According to r2SCAN meta-GGA, an oxygen–beryllium divacancy (VO–VBe) in alpha-BeO (charge -2) (remark: leaves out electrons in basins with no nucleus) has a Bader charge of Be (one atom 1.9 Å from the defect's centre, the lower in value of 2 sorts there) of 1.35 e, a Bader charge of Be (mean over 2 atoms 1.9 Å from the defect's centre, the higher in value of 2 sorts there) of 1.52 e, a Bader charge of O (mean over 3 atoms 2.2 Å from the defect's centre) of -1.69 e, a Bader charge of Be (mean over 6 atoms 2.8 Å from the defect's centre) of 1.72 e, a Bader charge of Be (mean over 3 atoms 3.3 Å from the defect's centre) of 1.72 e and a Bader charge of Be (one atom 3.5 Å from the defect's centre) of 1.72 e.